DFT results

According to HSE, tetragonal rutile VO2 (sheared by +1.5% between the [001] and [100] axes) has a τ of 2.154 GPa.

According to GGA-PBEsol, Ta2MoO8 [No. 35] (sheared by +2.25% between the [010] and [001] axes) has a τ of 1.176 GPa.

At the GGA-PBEsol level, Na2SrBe2F8 [No. 166] (sheared by +2.4% between the [11-20] and [1-100] axes) shows a τ of 0.442 GPa.

According to EAM (force field), Co4PdPt3 [No. 8] (sheared by +1.5% between the [100] and [010] axes) has a τ of 1.091 GPa.

At the r2SCAN+D3(BJ) level, C2H4S2 [No. 33] (sheared by +1.5% between the [010] and [100] axes) shows a τ of 0.028 GPa.

According to rev-vdW-DF2, HfTiSSe2Te [No. 6] (sheared by +6.75% between the [001] and [010] axes) has a τ of 2.670 GPa.

According to r²SCAN, LiNb13O33 [C2/m] (+1.5% shear strain between [100] and [010]) has a τ of 0.268 GPa.

According to r²SCAN, NaGaBi [No. 12] (sheared by +3.6% between the [100] and [010] axes) (remark: doubtful: the cell may not be fully relaxed) has a τ of 0.202 GPa.

According to rVV10, C22H12S2 [P21] (+3% shear strain between [010] and [100]) has a τ of 0.166 GPa.